Calculated properties

lithium ditellurite [C2/c, No. 15] by r2SCAN+rVV10 => mass per unit volume 4.95 g cm⁻³, ΔE vs. competing phases 55 meV per atom, cohesive energy (E_coh) 4.02 eV/atom
NaAl3Ge2O9 [P-3, No. 147] by r²SCAN => mass per unit volume 4.57 g cm⁻³, ΔE vs. competing phases 64 meV per atom, cohesive energy (E_coh) 5.55 eV/atom
α-quartz-type GaAsO4 [P3121] by r²SCAN => mass per unit volume 4.20 g cm⁻³, ΔE vs. competing phases -60 meV per atom, cohesive energy (E_coh) 4.50 eV/atom [experiment: density = 4.2 g/cm³ (hexagonal)]
LiNdS2 [C2/m, No. 12] by r²SCAN => mass per unit volume 3.97 g cm⁻³, ΔE vs. competing phases 52 meV per atom